Calculated properties

| Compound | Symmetry | System | Theory | Electron affinity [eV] |
|---|---|---|---|---|
| Li3As | Fm-3m | (110) surface, 19.5 Å film | TPSS | 2.63 |